Q: What does BEEF-vdW give for CaLa2Ga3 in P4/mmm?
A: The density of electronic states g(E) within roughly 0.2 eV on either side of the Fermi level is 0.797 states/eV per atom, the isotropic shear modulus μ (Hill approximation) is 22.78 GPa, the Young's modulus E in the Hill approximation is 58.26 GPa, the c11 is 64.61 GPa, the c12 is 28.09 GPa and the c13 is 38.74 GPa.

Q: What does HSE06 give for AgAl₆ in C2/m?
A: The density of electronic states g(E) within roughly 0.2 eV on either side of the Fermi level is 0.348 states/eV per atom.

Task: estimate the PBEsol result for RbKZn2P2 in P-3m1.
Answer: incompressibility 41 GPa

Q: What does HSE06 give for Ca6AgAuIn4 in I4/mmm?
A: The volume is 27.6 Å³ per atom.

Task: estimate the SG4 result for Sc₂PbSnO₆ in R3.
Answer: reciprocal of the direction-averaged inverse hole effective mass 2.670 m0, isotropic shear modulus μ (Hill approximation) 59.08 GPa, Young's modulus E in the Hill approximation 156.1 GPa, c11 253.2 GPa and c12 128.1 GPa

Q: What does HSE06 give for β-Sn in I4₁/amd (-2% (110) biaxial strain)?
A: The density of electronic states g(E) within roughly 0.2 eV on either side of the Fermi level is 0.412 states/eV per atom, the average Fermi velocity is 14.45 10⁵ m/s, the E(ε) − E(0) is 7.115 meV/atom and the direction-averaged in-plane stress σip (positive for tension) is -2.221 GPa.

Q: What does LDA give for MgSbSe₂Br in C2/m?
A: The volume is 24.9 Å³ per atom.

Q: What does evGW0@r²SCAN give for Ga₃Al₂AsSb₄ in Imm2?
A: The calculated smallest direct gap is 1.133 eV.

Q: What does RS-DDH give for CdHgZnSe3 in Imm2?
A: The calculated band gap is 0.96 eV.

Task: estimate the TM result for MgLaPd2Ge in I-4m2.
Answer: volume 20.0 Å³ per atom

Q: What does PET-MAD-S 1.6 (machine-learned potential) give for Sn₂Pb₃Si₃ in Cmm2 (-1% (001) biaxial strain)?
A: The volume is 30.8 Å³ per atom.

Task: estimate the PET-OMAD-S (machine-learned potential) result for LaCuAl5 in P4/mmm.
Answer: lowest optical-branch frequency at the BZ center (negative for an imaginary mode) 93.66 cm^-1

Task: estimate the HSE06 result for ZnTl₂Cl₂ in I4/mmm (keeping the HgTl₂Cl₂ lattice).
Answer: calculated band gap 2.82 eV

Task: estimate the PBEsol result for Co₂NiGe₂ in R3m (remark: without LO-TO splitting).
Answer: highest phonon wavenumber at q = 0 (without LO–TO splitting) 280 cm^-1

Task: estimate the r²SCAN+D3(BJ) result for HfVS₄ in P2/m.
Answer: lowest optical-branch frequency at the BZ center (negative for an imaginary mode) 74.54 cm^-1

Q: What does mBEEF give for Be₂ZnCdSe₄ in I4̄?
A: The formation energy from the elements is -0.77 eV per atom.